Ga₂TlNaTe₄ (I422) by PET-MAD-S 1.6 (machine-learned potential) → bulk modulus B0 24 GPa
ScLi₃ (Pm3̄m) by PBEsol → bulk modulus B0 23 GPa
SnSi₂Ge₃ (P3m1) by PET-OMAD-S (machine-learned potential) → bulk modulus B0 64 GPa
ordered ThAs₀.₅P₀.₅ (P4/mmm) by r2SCAN → bulk modulus B0 105 GPa
TaNb3P4 (Cm) by PBEsol → bulk modulus B0 206 GPa
PdPtSi₂ (Pmn2₁) by PET-MAD-S 1.6 (machine-learned potential) → bulk modulus B0 162 GPa
In2GaAl3Sb6 (Cm) by PET-MAD-S 1.6 (machine-learned potential) → bulk modulus B0 47 GPa
AlNiCoFe (P4mm) by EAM (force field) → bulk modulus B0 130 GPa
Ga₃In₃Sb₂As₄ (Cm) by PBEsol → bulk modulus B0 55 GPa
AgAuNiPd (Cm) by SevenNet-l3i5 (machine-learned potential) → bulk modulus B0 141 GPa
Cd₃Na₂SeS₃ (R3m) by PET-OMAD-S (machine-learned potential) → bulk modulus B0 39 GPa
Ti₃CN₂ (Immm) by PET-OMat-S (machine-learned potential) → bulk modulus B0 255 GPa
Cu₂KRbO₄ (Amm2) by PBEsol → bulk modulus B0 37 GPa
GaSc₂Zr₄Te₂ (Amm2) by PET-OMat-S (machine-learned potential) → bulk modulus B0 96 GPa
Ga₆P₂NAs₃ (P31m) by PET-OMat-S (machine-learned potential) → bulk modulus B0 74 GPa
Zr₄SrBa₃O₁₂ (Pm) by rigid-ion Morse (force field) (remark: doubtful) → bulk modulus B0 181 GPa
MgZnSnO4 (Pmc21) by MACE-MPA-0 (machine-learned potential) → bulk modulus B0 135 GPa
ordered Cd₀.₂Zn₀.₈S (R3m) by PBEsol → bulk modulus B0 74 GPa
InCuS₂ (Ama2) by SevenNet-0+D3(BJ) (machine-learned potential) → bulk modulus B0 66 GPa; vs experimental value: InCuS2 (chalcopyrite, I-42d): bulk modulus 71.1 GPa
In₃YN₄ (Cmmm) by PET-OMat-S (machine-learned potential) → bulk modulus B0 170 GPa
AlGa₄PAs₄ (I4̄m2) by PBEsol → bulk modulus B0 73 GPa
In₄AgNi (I422) by MACE-MPA-0 (machine-learned potential) → bulk modulus B0 59 GPa
Ta2WN3 (P-62m) by PET-MAD-S 1.6 (machine-learned potential) → bulk modulus B0 329 GPa
LuKF₄ (R3̄m) by PET-MAD-S 1.6 (machine-learned potential) → bulk modulus B0 59 GPa